DFT results

GAM gives a (110)-oriented cubic Cs2ScAgF6 surface (#225) (slab thickness = 12.6 Å) an electron affinity of 3.10 eV.